First-principles data

- orthorhombic AgGaSn (Fmmm, #69): PET-OMat-S (machine-learned potential) polycrystalline shear modulus in the Voigt-Reuss-Hill approximation 7.21 GPa, Hill-averaged Young's modulus 20.70 GPa, ν_VRH 0.435, longitudinal acoustic velocity (polycrystalline average) 2.890 km s⁻¹, shear sound speed (polycrystalline) 0.977 km s⁻¹, elastic Debye temperature θD 118.6 K
- monoclinic Sc₆Pt₄AlGa (C2/m, #12): MACE-MPA-0 (machine-learned potential) polycrystalline shear modulus in the Voigt-Reuss-Hill approximation 39.46 GPa, Hill-averaged Young's modulus 105.7 GPa, ω_max(Γ) of the simulation cell 341.0 1/cm, mixing enthalpy with respect to Immm Sc₃Pt₂Al and Immm Sc₃Pt₂Ga 1.841 meV atom⁻¹, ν_VRH 0.339, longitudinal acoustic velocity (polycrystalline average) 4.418 km s⁻¹
- monoclinic Os₂O₅ (C2/m, #12): PET-OMat-S (machine-learned potential) polycrystalline shear modulus in the Voigt-Reuss-Hill approximation 47.42 GPa, Hill-averaged Young's modulus 124.3 GPa, ν_VRH 0.311, longitudinal acoustic velocity (polycrystalline average) 4.600 km s⁻¹, shear sound speed (polycrystalline) 2.409 km s⁻¹, elastic Debye temperature θD 338.1 K
- rhombohedral Fr₂BaPbF₆ (R3, #146): DFT-PBEsol polycrystalline shear modulus in the Voigt-Reuss-Hill approximation 9.32 GPa, Hill-averaged Young's modulus 25.77 GPa, ω_max(Γ) of the simulation cell 394.9 1/cm, mixing enthalpy with respect to R3c FrPbF₃ and R3c FrBaF₃ 2.819 meV atom⁻¹, ν_VRH 0.382, longitudinal acoustic velocity (polycrystalline average) 2.765 km s⁻¹
- rhombohedral K₂LiAs (R3m, #160): DFT-PBEsol polycrystalline shear modulus in the Voigt-Reuss-Hill approximation 7.54 GPa, Hill-averaged Young's modulus 18.01 GPa, single-crystal elastic constant C11 39.02 GPa, single-crystal elastic constant C12 12.02 GPa, single-crystal elastic constant C13 6.07 GPa
- trigonal AsSCl (P3m1, #156): PET-MAD-S 1.6+D3(BJ) (machine-learned potential) polycrystalline shear modulus in the Voigt-Reuss-Hill approximation 15.70 GPa, Hill-averaged Young's modulus 39.29 GPa, single-crystal elastic constant C11 80.12 GPa, single-crystal elastic constant C12 29.70 GPa, single-crystal elastic constant C13 8.63 GPa, single-crystal elastic constant C33 26.49 GPa
- triclinic AlGa₃Te₆ (P1, #1): PET-OMAD-S (machine-learned potential) polycrystalline shear modulus in the Voigt-Reuss-Hill approximation 18.39 GPa, Hill-averaged Young's modulus 44.81 GPa, ν_VRH 0.218, longitudinal acoustic velocity (polycrystalline average) 3.068 km s⁻¹, shear sound speed (polycrystalline) 1.841 km s⁻¹, elastic Debye temperature θD 193.8 K
- MgCdZn2TeSe3 (Cm): PET-OMAD-S (machine-learned potential) polycrystalline shear modulus in the Voigt-Reuss-Hill approximation 19.21 GPa, Hill-averaged Young's modulus 51.20 GPa, ω_max(Γ) of the simulation cell 290.5 1/cm, mixing enthalpy with respect to I4̄2m MgCdZn₂Te₄ and I4̄2m MgCdZn₂Se₄ 10.17 meV atom⁻¹, ν_VRH 0.333, longitudinal acoustic velocity (polycrystalline average) 3.903 km s⁻¹
- trigonal In₃Sn₂ (P3̄m1, #164): MACE-MPA-0 (machine-learned potential) polycrystalline shear modulus in the Voigt-Reuss-Hill approximation 7.98 GPa, Hill-averaged Young's modulus 22.11 GPa, single-crystal elastic constant C11 38.34 GPa, single-crystal elastic constant C12 27.75 GPa, single-crystal elastic constant C13 27.86 GPa, single-crystal elastic constant C33 45.47 GPa
- TaNbPd2 (P4/mmm): MACE-MPA-0 (machine-learned potential) polycrystalline shear modulus in the Voigt-Reuss-Hill approximation 67.99 GPa, Hill-averaged Young's modulus 183.5 GPa, single-crystal elastic constant C11 249.6 GPa, single-crystal elastic constant C12 199.8 GPa, single-crystal elastic constant C13 149.8 GPa, single-crystal elastic constant C33 328.9 GPa
- rhombohedral Y₂CrN (R3̄m, #166): SevenNet-l3i5 (machine-learned potential) polycrystalline shear modulus in the Voigt-Reuss-Hill approximation 29.41 GPa, Hill-averaged Young's modulus 74.93 GPa, single-crystal elastic constant C11 97.30 GPa, single-crystal elastic constant C12 44.56 GPa, single-crystal elastic constant C13 31.44 GPa, single-crystal elastic constant C33 90.02 GPa
- rhombohedral Eu₃MgSe₂Te₂ (R3m, #160): PET-OMat-S (machine-learned potential) polycrystalline shear modulus in the Voigt-Reuss-Hill approximation 22.70 GPa, Hill-averaged Young's modulus 57.48 GPa, single-crystal elastic constant C11 66.09 GPa, single-crystal elastic constant C12 27.01 GPa, single-crystal elastic constant C13 28.81 GPa, single-crystal elastic constant C33 67.41 GPa
- trigonal Hg₄STe₃ (P3m1, #156): PET-OMat-S (machine-learned potential) polycrystalline shear modulus in the Voigt-Reuss-Hill approximation 13.13 GPa, Hill-averaged Young's modulus 35.07 GPa, single-crystal elastic constant C11 53.38 GPa, single-crystal elastic constant C12 29.71 GPa, single-crystal elastic constant C13 22.69 GPa, single-crystal elastic constant C33 62.85 GPa
- CuAu-ordered CuAlS₂: PET-OMAD-S (machine-learned potential) polycrystalline shear modulus in the Voigt-Reuss-Hill approximation 32.91 GPa, Hill-averaged Young's modulus 87.84 GPa, single-crystal elastic constant C11 146.9 GPa, single-crystal elastic constant C12 47.72 GPa, single-crystal elastic constant C13 73.74 GPa, single-crystal elastic constant C33 113.0 GPa
- K2ThSnSe3S (Pm): PET-MAD-S 1.6+D3(BJ) (machine-learned potential) polycrystalline shear modulus in the Voigt-Reuss-Hill approximation 24.34 GPa, Hill-averaged Young's modulus 59.71 GPa, ω_max(Γ) of the simulation cell 246.9 1/cm, mixing enthalpy with respect to P2/m K₂ThSnSe₄ and P2/m K₂ThSnS₄ -2.680 meV atom⁻¹, ν_VRH 0.226, longitudinal acoustic velocity (polycrystalline average) 3.760 km s⁻¹
- orthorhombic Pb₂GeSn (Pmm2, #25): PET-OMAD-S (machine-learned potential) polycrystalline shear modulus in the Voigt-Reuss-Hill approximation 12.70 GPa, Hill-averaged Young's modulus 34.16 GPa, ν_VRH 0.345, longitudinal acoustic velocity (polycrystalline average) 2.723 km s⁻¹, shear sound speed (polycrystalline) 1.326 km s⁻¹, elastic Debye temperature θD 135.8 K
- In5P3As2 (Imm2): PET-MAD-S 1.6+D3(BJ) (machine-learned potential) polycrystalline shear modulus in the Voigt-Reuss-Hill approximation 27.59 GPa, Hill-averaged Young's modulus 72.21 GPa, ν_VRH 0.309, calculated Vickers hardness (empirical relation) 4.166 GPa, longitudinal acoustic velocity (polycrystalline average) 4.402 km s⁻¹, shear sound speed (polycrystalline) 2.316 km s⁻¹
- orthorhombic CrWPt₈Pd₂ (Fmmm, #69): MACE-MPA-0 (machine-learned potential) polycrystalline shear modulus in the Voigt-Reuss-Hill approximation 87.89 GPa, Hill-averaged Young's modulus 234.9 GPa, ω_max(Γ) of the simulation cell 206.6 1/cm, mixing enthalpy with respect to Pmmm WPt₄Pd and Pmmm CrPt₄Pd -4.623 meV atom⁻¹, ν_VRH 0.336, longitudinal acoustic velocity (polycrystalline average) 4.428 km s⁻¹
- Si3GeSn2 (P3m1): DFT (LDA) polycrystalline shear modulus in the Voigt-Reuss-Hill approximation 46.62 GPa, Hill-averaged Young's modulus 114.5 GPa, single-crystal elastic constant C11 137.2 GPa, single-crystal elastic constant C12 38.73 GPa, single-crystal elastic constant C13 32.51 GPa
- tetragonal Y₂AgCu (P4/mmm, #123): PET-MAD-S 1.6 (machine-learned potential) polycrystalline shear modulus in the Voigt-Reuss-Hill approximation 31.67 GPa, Hill-averaged Young's modulus 82.34 GPa, single-crystal elastic constant C11 111.5 GPa, single-crystal elastic constant C12 43.80 GPa, single-crystal elastic constant C13 49.51 GPa, single-crystal elastic constant C33 108.3 GPa
- monoclinic MgBiSbF₈ (Cm, #8): PET-MAD-S 1.6+D3(BJ) (machine-learned potential) polycrystalline shear modulus in the Voigt-Reuss-Hill approximation 24.30 GPa, Hill-averaged Young's modulus 64.17 GPa, ω_max(Γ) of the simulation cell 536.3 1/cm, ν_VRH 0.320
- monoclinic SnSi₄ (C2/m, #12): DFT-PBEsol polycrystalline shear modulus in the Voigt-Reuss-Hill approximation 50.06 GPa, Hill-averaged Young's modulus 123.9 GPa, ν_VRH 0.238, calculated Vickers hardness (empirical relation) 7.560 GPa, longitudinal acoustic velocity (polycrystalline average) 6.535 km s⁻¹, shear sound speed (polycrystalline) 3.833 km s⁻¹
- tetragonal Ta₃VW₄ (P4/mmm, #123): PET-OMAD-S (machine-learned potential) polycrystalline shear modulus in the Voigt-Reuss-Hill approximation 61.86 GPa, Hill-averaged Young's modulus 170.6 GPa, single-crystal elastic constant C11 329.4 GPa, single-crystal elastic constant C12 188.4 GPa, single-crystal elastic constant C13 186.8 GPa, single-crystal elastic constant C33 327.8 GPa
- tetragonal Hf₃VCN₂ (I4mm, #107): MACE-MPA-0 (machine-learned potential) polycrystalline shear modulus in the Voigt-Reuss-Hill approximation 124.0 GPa, Hill-averaged Young's modulus 312.7 GPa, single-crystal elastic constant C11 399.8 GPa, single-crystal elastic constant C12 124.1 GPa, single-crystal elastic constant C13 130.1 GPa, single-crystal elastic constant C33 397.2 GPa